Calculated properties

| compound | symmetry | system | functional | remark | result |
|---|---|---|---|---|---|
| SrRu2GeAs | I4mm | neutral Sr vacancy, 25-atom cell | rev-vdW-DF2 | - | electronic density of states near the Fermi level (within about 0.4 eV) 0.554 states/eV per atom |
| trigonal MgAu<sub>2</sub>AgAl<sub>2</sub> (10-10) | No. 164 | 15.5 Å thin film | BLYP | - | theoretical band gap 0.00 eV |
| ScTl2BiS4 | P2/m | Cd substituting for Bi, 1 in 4 | HSE06 | - | theoretical largest E<sub>g</sub> near the Fermi energy 1.107 eV; theoretical gap between the highest occupied and lowest unoccupied levels 0.000 eV |
| tetragonal ZnAl (110) | No. 123 | 7.9 Å thin film | rev-vdW-DF2 | - | work function φ 4.51 eV |
| TiO<sub>2</sub>-II | No. 60 | Mn<sub>Ti</sub> defect, substitution level 1/8 | mBEEF | doubtful: it includes the strain energy of another functional's geometry | substitution energy E<sub>sub</sub> 4.08 eV |
| thenardite-type Cd<sub>2</sub>SiO<sub>4</sub> (001) | - | 5.9 Å thin film | r2SCAN+D3(BJ)-ATM | doubtful: it includes the strain energy of another functional's geometry | specific surface energy 1.07 J m-2 |
| alpha-Zn3P2 | P42/nmc | W substituting for Zn (site 1 of 3), 1 in 24 | PBEsol | - | substitution energy E<sub>sub</sub> 2.05 eV |
| trigonal Sr<sub>2</sub>PtIn<sub>6</sub> (10-10) | No. 164 | 17.1 Å thin film | r2SCAN | - | work function φ 3.11 eV |
| tetragonal Zr<sub>4</sub>FeCu<sub>3</sub> | No. 123 | - | PET-OMat-S (machine-learned potential) | without LO-TO splitting | highest phonon wavenumber at q = 0 (without LO–TO splitting) 206 cm⁻¹ |
| Cd3SSe2 | P3m1 | - | MS-PBEl | - | theoretical largest E<sub>g</sub> near the Fermi energy 0.944 eV; theoretical gap between the highest occupied and lowest unoccupied levels 0.944 eV |
| MgMnSi | P4/nmm | (100) surface, 3.8 Å film | LDA | doubtful: it includes the strain energy of another functional's geometry | specific surface energy 1.74 J m-2 |
| cubic Pd<sub>3</sub>Cu (311) | No. 221 | 11.5 Å thin film | PBEsol | - | work function φ 4.98 eV |
| famatinite Cu<sub>3</sub>SbS<sub>4</sub> | - | Zr<sub>Sb</sub> defect, substitution level 1/4 | r2SCAN | - | electronic density of states near the Fermi level (within about 0.4 eV) 0.383 states/eV per atom |
| rhombohedral HfPtGa<sub>6</sub> | No. 166 | V<sub>Pt</sub>[0] defect, 32-atom supercell | r2SCAN | - | electronic density of states near the Fermi level (within about 0.4 eV) 0.326 states/eV per atom |
| cubic ordered NbMnNiAl<sub>0.25</sub>Ga<sub>0.75</sub> | No. 215 | - | r2SCAN | - | volume 13.1 Å³ per atom |
| A15 Nb<sub>3</sub>Te | - | - | r2SCAN+SOC | - | electronic density of states near the Fermi level (within about 0.4 eV) 0.480 states/eV per atom |